Calculated properties

[transition-state theory on ωB97M-V//r2SCAN+rVV10] model SiOCH: methylated a-SiO₂, 2.8 Si-CH₃ nm⁻², 1.4 OH nm⁻², reaction Ru(tmm)(CO)3 → Ru(tmm)(CO)2* + CO (Ru(tmm)(CO)3 = tricarbonyl(trimethylenemethane)ruthenium) at a full inhibitor layer of butyltrihydroxysilane (bound by Si(nBu)(OH)3 → SiC4H11O3* + H*; 2.8 per nm²), less one molecule per cell,, cell footprint 1.45 nm², gas pressure set to 10 Pa (remark: not checked against measurements; from a constrained structure, not a true saddle; one patch of a glass that a learned potential made; the slab may have a lower form; with estimated vibrations): log10(k/s⁻¹) from the adsorbed state at 250 °C = -5.5
[ωB97M-V without VV10//ωB97X-D3(BJ)] gaseous Si(NMe2)2(NEtMe), name: bis(dimethylamido)(ethylmethylamido)silicon (remark: not checked against measurements): α_iso (static, electronic) = 22.0 Å³
[HSE06 (relaxed in HSE06)] one added water molecule (whole or as two hydroxyls) in amorphous In2O3, at a site beside a void where it rests at charge 0 as two hydroxyls, with O bonded to In at 2.14 Å, In at 2.21 Å, In at 2.64 Å, and O bonded to In at 2.25 Å, In at 2.29 Å, In at 2.30 Å, Fermi level at the conduction band minimum, against water vapour (remark: a learned potential made the glass; not checked against measurements, and a related check on crystals missed; without dispersion; one site in one model; includes a lasting rearrangement of the glass): formation energy in charge state 0 = -1.35 eV
[DD-r2SCAN] monoclinic hafnium oxide, oxygen vacancy, oxygen site having 4 hafnium neighbours, mean distance 2.20 Å, excess of spin-up over spin-down worth 1 μB at charge +1 and 0 μB at charge 0, charge +1 relaxed to a metastable form (remark: such values missed their lab check): E_rel (q = +1, from the q = 0 geometry) = 1.03 eV, dimensionless Huang–Rhys coupling constant S for the defect relaxing in charge state +1 from its charge 0 geometry = 31, effective phonon frequency ħΩ for charge state +1 in the +1/0 configuration coordinate diagram = 27 meV, E_rel (q = 0, from the q = +1 geometry) = 1.02 eV, dimensionless Huang–Rhys coupling constant S for the defect relaxing in charge state 0 from its charge +1 geometry = 30, effective phonon frequency ħΩ for charge state 0 in the +1/0 configuration coordinate diagram = 28 meV